Computed values

We ran r²SCAN ΔSCF on r²SCAN+rVV10 geometries on a surface O atom (bonded to H and Hf, and to Al of the adsorbate; 0.1 Å above the adsorbate-free surface's top heavy atom) beside the adsorbed product of the step O-H* + AlMe3 → O-AlMe2* + CH4 on hydroxylated monoclinic HfO₂ (-111) facet with 2.3 terminal OH and 2.3 μ-OH groups per nm² (adsorption density 0.76 nm⁻²) (remark: its lab check passed, but had no case like this; the product may have lower forms) and found that its core-level O 1s binding energy (from the vacuum level of the adsorbate-free surface, calibrated to one measured line) is 537.28 eV, its core-level O 1s binding-energy shift (relative to the substrate's own line) is 2.08 eV, its initial-state part of the O 1s shift (relative to the substrate's own line) is 0.73 eV and its final-state (screening) part of the O 1s shift (relative to the substrate's own line) is 1.35 eV.
We ran transition-state theory on RPBE with PBEsol's prefactor on a stepped Nb(110) surface with a single Fe adatom at a close-packed step (remark: the same calculation in r2SCAN+rVV10 missed its lab check on barriers; the adatom is metastable, as it's lower once it enters or rearranges the surface; the slab's magnetism may be an artefact) and found that its rate per path of hopping on the terrace (25 °C) is 2.3e+07 s⁻¹, its rate per path of hopping on the terrace (100 °C) is 2.2e+08 s⁻¹, its rate per path of hopping on the terrace (250 °C) is 3e+09 s⁻¹ and its rate per path of hopping on the terrace (400 °C) is 1.3e+10 s⁻¹.
We ran HSE06-D3(BJ)//r²SCAN+rVV10 on the reaction O-H* + SiH2Cl2 → O-SiH2Cl* + HCl (first ligand exchange) on α-Al₂O₃(0001), chlorinated, with terminal Cl and bridging OH coverages of 5.1 and 5.1 nm⁻² (1.37 nm² supercell) and found that its theoretical gap of the thin slab with its surface states (before the step) is 6.88 eV, its highest occupied level of the slab (before the step, relative to vacuum) is -9.46 eV, its lowest unoccupied level of the slab (before the step, relative to vacuum) is -2.58 eV, its theoretical gap of the thin slab with its surface states (after the step, with any gaseous product gone) is 6.32 eV, its highest occupied level of the slab (after the step, with any gaseous product gone, relative to vacuum) is -8.90 eV and its lowest unoccupied level of the slab (after the step, with any gaseous product gone, relative to vacuum) is -2.58 eV.
We ran r²SCAN+rVV10 on a shorted metal-ferroelectric-metal structure of Pca2_1 Hf₀.₅Zr₀.₅O₂(001) with O-terminated IrO₂(100) as top and bottom electrodes (10 cation planes thick, ordered alloy, rutile IrO2 strained to fit the film, abrupt single-domain model, polarization counted from cubic fluorite, planes counted from the interface that the polarization points away from) (remark: not checked against measurements; the film became distorted at an interface) and found that its mean cation Bader charge in cation plane 1 is 2.65 e, its mean cation Bader charge in cation plane 2 is 2.67 e, its mean cation Bader charge in cation plane 3 is 2.67 e, its mean cation Bader charge in cation plane 4 is 2.67 e, its mean cation Bader charge in cation plane 5 is 2.67 e and its mean cation Bader charge in cation plane 6 is 2.67 e.
When the reaction ScCp2Cl* → ScCp2* + Cl* on Al/Sc-terminated Al3Sc(111) precovered with 2.5 (Cp) per nm² (surface cell area 2.03 nm²) is calculated with harmonic transition-state theory on r²SCAN+rVV10//rev-vdW-DF2 (remark: the same calculation in rev-vdW-DF2 missed its lab check on clean surfaces' barriers; an adsorbed state may be short-lived; the surface itself rearranges; may be too fast, as any rise to the separated fragments isn't counted), the log10 of the forward rate constant in s⁻¹ (200 °C) is 3.1, the log10 of the forward rate constant in s⁻¹ (300 °C) is 4.6 and the log10 of the forward rate constant in s⁻¹ (400 °C) is 5.7.
When HfO₂ in the polar orthorhombic phase (space group Pca2_1, No. 29) with uncompensated V_O on 3.12% of O sites (biaxially strained (0%) (111) film, Hf₃₂O₆₂ cell, single-domain reversal with the polar and non-polar spacer layers swapping roles) is calculated with r²SCAN+rVV10 (remark: not checked against measurements; another path to the same state is lower), the switching barrier is 102.9 meV per formula unit.
When an Oᵢ-Hf_{Ga} pair in monoclinic Ga₂O₃ (charge 0, spin 1/2, on the Ga site with 6 O at a mean 2.00 Å, about C1 symmetry, nucleus: O with 3 Ga at 1.81 to 1.96 Å, 4.41 Å from the atom with the most spin) is calculated with DD-PBE0 on HSE06 geometries (remark: this charge is never the stable one), the isotropic ¹⁷O hyperfine coupling a is -13.5 MHz, the axial ¹⁷O hyperfine coupling b (A∥ = a + 2b) is -4.16 MHz, the quadrupole coupling eQVzz/h of ¹⁷O is 6.50 MHz and the net spin on the atom (in its Voronoi cell) is 0.022 electrons.
We ran harmonic transition-state theory on optB88-vdW//rev-vdW-DF2 on the reaction CO* → C* + O* on Al/Co-terminated CoAl(110) precovered with 6.6 O per nm² (surface cell area 0.91 nm²) (remark: the same calculation in rev-vdW-DF2 missed its lab check on clean surfaces' barriers) and found that its log10 of the backward rate constant in s⁻¹ (300 °C, per site at unit coverages) is -0.7.
We ran r²SCAN + Landauer transport on Zn solutes at the symmetric Σ11 (113)[1-10] tilt boundary in fcc Al (Al-site substitution, solute areal density 2.52 nm⁻²) (remark: this method missed its lab check on pure metals' clean boundaries; may not be converged) and found that its specific resistance added to the clean boundary's is 0.024 fΩ m², its specific resistance is 0.371 fΩ m², its mean electron reflection probability is 34.8 % and its Landauer conductance per area is 0.9381 ×10¹⁵ S/m².
When a N_{O}-La_{Hf} pair in ordered Hf₀.₅Zr₀.₅O₂ in Pc, monoclinic (polar orthorhombic phase, Hf and Zr in alternate (001) planes, charge +1, spin 1/2, on the O site with 2 Hf and 2 Zr at a mean 2.19 Å, about C1 symmetry, nucleus: O with 2 Zr at 2.15 to 2.36 Å and 2 Hf at 2.18 to 2.33 Å, 2.57 Å from the atom with the most spin) is calculated with r²SCAN on HSE06 geometries (remark: this charge is never the stable one; in a test radical the isotropic part was over 25% off the all-electron value), the isotropic ¹⁷O hyperfine coupling a is -15.0 MHz and the axial ¹⁷O hyperfine coupling b (A∥ = a + 2b) is -7.31 MHz.
We ran r²SCAN on HSE06 geometries on Si on Ga's site next to a vacancy of Ga in zinc-blende GaAs in F-43m (charge -1, spin 1/2, about C1 symmetry, nucleus: As with 3 Ga at 2.45 Å, with the most spin) (remark: the isotropic part lacks core polarization; in a test radical the isotropic part was over 25% off the all-electron value) and found that its isotropic ⁷⁵As hyperfine coupling a is 378 MHz and its axial ⁷⁵As hyperfine coupling b (A∥ = a + 2b) is 131 MHz.
When In solute in IrO₂ in P4₂/mnm, tetragonal (chemical potentials bounded by the elemental phases or spontaneous vacancy formation, competing compounds not considered) is calculated with PBEsol on r²SCAN geometries (remark: the same calculation in r2SCAN missed its lab check), the equilibrium activation energy of diffusion by Ir vacancies, from its most stable site (Ir-rich) is 7.58 eV and the equilibrium activation energy of diffusion by Ir vacancies, from its most stable site (O-rich) is 4.93 eV.
When the short-circuited Mo(110)/Pca2_1-Hf₀.₅Zr₀.₅O₂(001)/Mo(110) heterostructure (8 cation planes thick, ordered alloy, bcc Mo strained to fit the film, abrupt single-domain model, polarization counted from cubic fluorite, with Mo in place of all the outermost cations and 1 O added for each outermost cation at its top interface, polarized toward the top interface, at the interface that the polarization points away from) is calculated with r²SCAN+rVV10 (remark: not checked against measurements), the areal density of contacts from the film's Zr to the electrode's Mo is 13.9 per nm², the shortest length of contacts from the film's Zr to the electrode's Mo is 2.96 Å and the mean length of contacts from the film's Zr to the electrode's Mo is 3.43 Å.
We ran DFT-HSE06 on a Si_{N}-C_{N} pair in beta-Si₃N₄ (charge -1, spin 1/2, on the N site with 3 Si at a mean 1.73 Å and the N site with 3 Si at a mean 1.73 Å, about C1 symmetry, nucleus: Si with 4 N at 1.69 to 1.73 Å, 2.99 Å from the atom with the most spin) (remark: this charge is never the stable one; the isotropic part lacks core polarization) and found that its principal ²⁹Si hyperfine value (smallest in size) is -46.2 MHz, its principal ²⁹Si hyperfine value (middle in size) is -46.3 MHz and its principal ²⁹Si hyperfine value (largest in size) is -51.4 MHz.
We ran DFT-PBEsol on polar orthorhombic (Pca21) HfO₂ with Ba on 6.25% of the cation sites and Nb on 12.5% of the cation sites (stress-free cell, one SQS of composition Hf₂₆Nb₄Ba₂O₆₄, uniform +P to -P reversal, polar ↔ spacer layers) (remark: not checked against measurements) and found that its switching barrier is 53.3 meV per formula unit, its energy of the reversed state relative to the start, with the dopants left in place is -5.9 meV per formula unit and its spontaneous polarization (half the charge switched along c) is 49.7 μC/cm².
We ran DFT-r2SCAN on an O atom (bonded to 3 Ga; 2.95 Å from the defect) at an O vacancy holding one H (charge +1; as H on metal; the missing O was bonded to 1 In and 2 Ga; nearest metals Ga at 1.8 Å, In at 2.2 Å, Ga at 2.5 Å, Ga at 3.4 Å and Ga at 3.8 Å) in non-crystalline In–Ga–Zn oxide with [In]:[Ga]:[Zn] = 2:3:1 (remark: such values missed their lab check; a learned potential made the glass) and found that its quadrupole coupling C_Q of ¹⁷O is 5.86 MHz and its field-gradient asymmetry η is 0.08.
We ran collision theory for hard spheres 5 Å across on the gas-phase oxidative addition of SiH₂Cl₂ to Ir(Me-amd)(CO) to give IrH(Me-amd)(SiHCl₂)(CO) (Me-amd: N,N'-dimethylacetamidinate) (remark: not checked against measurements; no saddle was found, and the real rate may be far lower; may be far slower at low pressure; a second search found a slower path, over a saddle) and found that its log10 of an upper bound on the rate constant in cm³ molecule⁻¹ s⁻¹ (100 °C, high-pressure limit) is -9.6, its log10 of an upper bound on the rate constant in cm³ molecule⁻¹ s⁻¹ (200 °C, high-pressure limit) is -9.5, its log10 of an upper bound on the rate constant in cm³ molecule⁻¹ s⁻¹ (300 °C, high-pressure limit) is -9.5 and its log10 of an upper bound on the rate constant in cm³ molecule⁻¹ s⁻¹ (400 °C, high-pressure limit) is -9.5.
When Ar trapped at a vacancy in Ir in Fm-3m is calculated with RPBE on rescaled r²SCAN geometries (remark: not checked against measurements; the small cell strains the interstitial, raising its energy), the log10 of the vacancies per host atom needed to trap half of the Ar (100 °C) is -116.2, the log10 of the vacancies per host atom needed to trap half of the Ar (400 °C) is -64.7 and the log10 of the vacancies per host atom needed to trap half of the Ar (800 °C) is -40.8.
We ran PBEsol on HSE06 geometries on S on N's site next to Ti on Al's site in wurtzite AlN in P63mc (charge 0, spin 1, about C3v symmetry) and found that its net spin on all the Al atoms is 0.32 electrons, its net spin on all the N atoms is 0.27 electrons, its net spin on all the S atoms is 0.09 electrons and its net spin on all the Ti atoms is 1.32 electrons.
When an N atom (bonded to H, C and Si, and to Cu of the surface) of intact adsorbed SiH2(NHtBu)2 on bare Cu(111) slab (adsorption density 0.67 nm⁻²) is calculated with r²SCAN+rVV10, the bond length N-H is 1.02 Å, the bond length N-C is 1.50 Å, the bond length N-Si is 1.78 Å, the bond length N-Cu (to the surface) is 2.22 Å and the height above the adsorbate-free surface's top heavy atom is 2.4 Å.
When the surface step SiI₂OC(CH₃)(CHC(CH₃)(O))* → SiIOC(CH₃)(CHC(CH₃)(O))* + I* on the Co/Si-terminated CoSi₂(110) surface is calculated with rev-vdW-DF2 (remark: this method missed its lab check), the activation barrier from the adsorbed reactant is 0.08 eV.
We ran r²SCAN ΔSCF on r²SCAN+rVV10 geometries on a surface Zr atom (bonded to 6 O; 0.9 Å below the adsorbate-free surface's top heavy atom) beside reacted EtOH (split into C2H5O (on Zr) and H (on O)) on clean monoclinic ZrO₂(001) slab (adsorption density 0.93 nm⁻²) (remark: its lab check passed, but had no case like this; the surface is metastable, as it has a lower form; other products may be lower; less sure for a transition metal in a compound) and found that its core-level Zr 3d5/2 binding-energy shift (relative to the substrate's own line) is 0.11 eV, its initial-state part of the Zr 3d5/2 shift (relative to the substrate's own line) is -0.04 eV and its final-state (screening) part of the Zr 3d5/2 shift (relative to the substrate's own line) is 0.15 eV.
We ran B3LYP-D4/C-PCM on the first transition state in the aqueous cleavage of the Si-B bond of SiH2(OH)-BH3⁻ (a cluster model of boron-doped silicon) by water (helped by NH3) (3 further explicit waters, etchant at 1 mol/L, direct path with no adduct; at this point: 2 H transfers) and found that its Si-B distance (bond to the leaving group) is 2.016 Å and its magnitude of the imaginary frequency is 487 cm-1.
We ran DD-r²SCAN on Pt on Mg's site in MgO in Fm-3m (net spin 1 μB at charge -1 and 0 μB at charge -2) (remark: one vibration describes it poorly; such barriers missed their lab check, and real ones can be far lower) and found that its classical capture barrier from the configuration-coordinate curves (electron capture at charge -1) is 0.04 eV, its Marcus capture barrier (electron capture at charge -1) is 0.02 eV and its Marcus capture barrier (hole capture at charge -2) is 1.97 eV.
We ran DFT-HSE06 on a v_{Ga}-Zn_{Ga} pair in wurtzite GaN (spin magnetic moments of 3 and 2 μB in charge states -1 and -2, respectively) (remark: the spin is unsure; the pair isn't bound at some charges) and found that its mass-weighted displacement ΔQ between the charge states (-1/-2) is 1.69 amu^½ Å and its largest displacement of an atom between the charge states (-1/-2) is 0.12 Å.
When Cd_{In} in bixbyite In₂O₃ in Ia-3, cubic (at the In site with 6 O neighbors (average distance 2.19 Å), spin moment 2 μB in the +1 charge state and 1 μB in the 0 charge state) is calculated with DD-r²SCAN (remark: the same atoms are lower as another defect; such values missed their lab check), the relaxation energy (charge +1, from the geometry of charge 0) is 0.83 eV, the Huang Rhys factor (charge +1, from the geometry of charge 0) is 29, the effective phonon energy (charge +1, along the +1/0 configuration coordinate) is 24 meV, the relaxation energy (charge 0, from the geometry of charge +1) is 0.97 eV, the Huang Rhys factor (charge 0, from the geometry of charge +1) is 32 and the effective phonon energy (charge 0, along the +1/0 configuration coordinate) is 26 meV.
When an O atom (bonded to 2 In, 1 Ga and 1 Zn; 3.24 Å from the defect) at an O vacancy holding one H (charge +1; as H on metal; the missing O was bonded to 1 In, 2 Ga and 1 Zn; nearest metals Ga at 1.8 Å, Zn at 1.8 Å, In at 2.2 Å, Ga at 2.9 Å and In at 3.7 Å) in amorphous In-Ga-Zn oxide (In:Ga:Zn = 2:1:1) is calculated with LAK on r²SCAN geometries (remark: such values missed their lab check; a learned potential made the glass), the quadrupole coupling C_Q of ¹⁷O is 1.76 MHz.
We ran DFT-PBEsol on a v_{Sc}-Ti_{Sc} pair in cubic Sc₂O₃ (at the global minimum of its migration energy profile) (remark: a rival form or path lies close; not checked against measurements) and found that its relaxation volume (charge -2, Fermi level at the valence band top) is 1.9 Å³ and its relaxation volume (charge -2, Fermi level at the conduction band bottom) is -0.1 Å³.
When an added F atom (bonded to 2 Zr at 2.09 to 2.10 Å with an angle of 142°; 2.5 Å into the orthorhombic Hf0.5Zr0.5O2 from the electrode's outer plane that the polarization points towards) at interstitial F (2.5 Å into the orthorhombic Hf0.5Zr0.5O2 from the electrode's outer plane that the polarization points towards) in a stack of orthorhombic Hf0.5Zr0.5O2 between W(001) electrodes with 6.0 more O per nm² is calculated with r²SCAN ΔSCF (remark: atoms' shifts narrowly missed their lab check; one small model of the interface; the stack has a lower, rebuilt form; includes a wider rearrangement of the stack; the oxide's binding energies are probably too high), the core-level F 1s binding energy (from the Fermi level, calibrated to one measured line) is 685.30 eV.
When a Cᵢ-Ti_{Si} pair in 4H-SiC in P6₃mc, hexagonal (4H polytype, charge -1, spin 1/2, on the quasi-cubic site of Si, about Cs symmetry, nucleus: Ti with 5 C at 1.91 to 2.09 Å, part of the defect, 1.91 Å from the atom with the most spin) is calculated with PBEsol on HSE06 geometries, the net spin on the atom (in its Voronoi cell) is 0.164 electrons.
We ran r²SCAN+rVV10 on the etch step (*O)SiF3 + Cl2(g) → *OCl + SiClF3(g) (Cl2 breaking the last Si-O back bond; once the site has reacted with 3 HF) on bare α-quartz SiO₂(0001) closed by siloxane bridges (1.44 nm² surface cell) and found that its zero-point correction to the activation barrier (from the adsorbed state) is -0.01 eV, its zero-point correction to the transition-state energy (relative to the separated reactants) is 0.00 eV, its zero-point correction to the adsorption energy before reaction is 0.01 eV and its zero-point correction to the reaction energy (from the separated reactants to the separated products) is -0.02 eV.
We ran DFT-HSE06 on In on Al's site near the interface of amorphous Al2O3 on amorphous In3GaZn2O8 (0.3 Å into the amorphous Al2O3 from interface 1, at a site bonded to 4 O) (remark: one site in one model; the glass itself may hold the carrier; a charge may be bound only by the small cell; this method missed its lab check) and found that its vertical level above valence band of amorphous In3GaZn2O8 (charge +1 to 0) is 2.41 eV, its relaxation energy after the vertical transition (charge +1 to 0) is 1.58 eV and its mass-weighted displacement ΔQ between the charge states (+1/0) is 4.0 amu^½ Å.